Computed values

compound & symmetry & case & observed & theory & remark & result \\
\hline
chalcopyrite silver aluminium sulfide & - & - & band gap 3.13 eV (chalcopyrite) & G0W0 from r2SCAN & - & least direct gap by G0W0 from r2SCAN 3.44 eV; excess of the least direct gap over the band gap by G0W0 from r2SCAN 0.00 eV \\
B2 O6 Tl2 Zr1 & R3̄m & - & - & r2SCAN & - & mean electron effective mass 1.10 m_e \\
LiICl4 & P4/n & - & - & r2SCAN+D4 & - & density 2.89 g/cm³; energy above competing phases 17 meV/atom \\
Li1 Pt2 Y1 & Fm3̄m & - & - & PBEsol & - & formation energy -0.83 eV/atom \\
PtSe & P42/mmc & - & - & r2SCAN, of the electrons alone, at long wavelengths & - & refractive index 3.770; birefringence 0.916 \\
Mo1 Pt1 Si1 & Pnma & - & - & r2SCAN & - & density 12.24 g/cm³; energy above competing phases 71 meV/atom; cohesive energy 5.83 eV/atom; states at Fermi level 0.41 per eV per atom \\
Lu1 Pa1 Pt4 & I4mm & - & - & r2SCAN & - & formation energy -1.22 eV/atom \\
rubidium azide & Immm & - & - & r2SCAN+rVV10 & - & volume 21.2 Å³/atom \\
Ba1 Hf2 Se4 & C2/m & - & - & r2SCAN+rVV10 & - & net magnetic moment 0.00 μB/atom \\
La1 Pt5 & P6/mmm & - & - & r2SCAN & - & phonon-limited resistivity at 300 K along the best direction in r2SCAN 14.43 μΩ cm; ratio of the highest to the lowest resistivity by direction in r2SCAN 2.14; phonon-limited resistivity at 77 K by Ziman's formula in r2SCAN 4.65 μΩ cm; rise of the phonon-limited resistivity with temperature at 300 K in r2SCAN 0.34 % per K; Drude lifetime of the electrons at 300 K 8.8 fs; plasma energy in r2SCAN 4.99 eV \\
Al1 Ge1 Te1 & R3̄m & - & - & r2SCAN+D4 & - & hole mass in the heaviest direction 1.16 mₑ; density-of-states mass of the holes 0.60 mₑ; holes' distance to the next band at their edge 0.47 eV; holes' least distance to the next band, among the states near their edge 0.37 eV; greatest mass of either carrier in any direction 1.16 mₑ \\
Th5Ge3 & P63/mcm & - & - & r2SCAN, from the Fermi surface & - & mean plasma frequency 2.88 eV \\
niobium ditelluride & Fd3̄m & - & - & r2SCAN+rVV10 & - & formation energy -0.43 eV/atom \\
Au1 Cs3 K2 Sb2 & P6₃/mmc & - & - & r2SCAN+rVV10 & - & volume 44.0 Å³/atom \\
Sc1 Tc1 & Pm3̄m & - & - & r2SCAN & - & volume 17.1 Å³/atom \\
ordered In₀.₅Ga₀.₅N & Pna2₁ & - & - & r2SCAN & - & hydrostatic piezoelectric coefficient 0.1 pC/N; least principal strain coefficient in a field along the polar axis -2.7 pC/N; largest piezoelectric shear coefficient 7.1 pC/N; largest coupling of a shear thickness vibration 4.3 % \\
In1 K1 O2 & I4̄2d & - & - & r2SCAN & - & volume 17.9 Å³/atom \\
Ac2ZnGeO6 & Fm-3m & - & - & HSE06 & - & theoretical band gap 4.64 eV \\
Al3 Mg1 Sr2 & R3̄m & - & - & r2SCAN & - & share of sunlight that a flat surface absorbs 35 %; plasmonic quality −ε1/ε2 at 555 nm 0.54; reflectance at 555 nm 60 %; transmittance of daylight through a film 10 nm thick 31 %; contrast of the reflectance between polarisations at 555 nm 4 points; ratio of the second-greatest to the greatest of the three principal plasma energies 1 \\
Na3O(NO2) & Cmm2 & - & - & r2SCAN & without LO-TO splitting & highest zone-center phonon frequency 1297 cm-1 \\
ordered Cs₀.₅Rb₀.₅Br₃ & I422 & - & - & r2SCAN with independent particles and HSE06's gap, at long wavelengths & - & long-wave birefringence by independent particles 0.739; long-wave refractive index by independent particles 2.10 \\
Cl6 I1 Li3 & P1̄ & - & - & r2SCAN+D4 & - & volume 24.8 Å³/atom \\
Ag2 Lu1 S4 Y1 & Imm2 & - & - & r2SCAN+rVV10 & - & net magnetic moment 0.00 μB/atom \\
potassium aluminum tetrafluoride & Ima2 & - & - & HSE06 & - & theoretical band gap 9.37 eV \\
Ag1 Rh2 Sn1 & Fm3̄m & - & - & PBEsol & - & logarithmic mean energy of the phonons that couple 12.1 meV; product of λ and the phonons' mean square energy 25 meV² \\
Li1 Ni2 Zr1 & Fm3̄m & - & - & r2SCAN & - & width of the hyperbolic range of photon energy 0.00 eV; chroma C* 5; lightness L* 73; redness a* 1; yellowness b* -5; least plasma energy over polarisations 5.74 eV \\
B3 C4 Ca1 N1 & P6̄m2 & - & - & HSE06 & - & theoretical least direct gap 2.28 eV; density 2.15 g/cm³; energy above competing phases 22 meV/atom \\
Be1 F1 H1 O1 & Pna2₁ & gap: G0W0, wavelength: 157, thickness: 500 & - & r2SCAN+rVV10 with independent particles and G0W0's gap, where absorption reaches 1 per μm & by direct transitions alone, 0.11 eV above the indirect gap & photon energy at which absorption reaches 1 per μm 11.50 eV \\
Mo1 O4 Sn1 & P2₁3 & - & - & r2SCAN+rVV10 & - & density 4.95 g/cm³; energy above competing phases 134 meV/atom; cohesive energy 5.37 eV/atom \\
Bi2 S1 Sb2 Te2 & R3̄m & - & - & rev-vdW-DF2 & - & formation energy -0.21 eV/atom \\
Li2CaMgCl6 & C2/m & - & - & r2SCAN & - & net magnetic moment 0.00 μB/atom \\
As1 Li1 Te2 & R3̄m & - & - & r2SCAN+rVV10 & - & volume 25.3 Å³/atom \\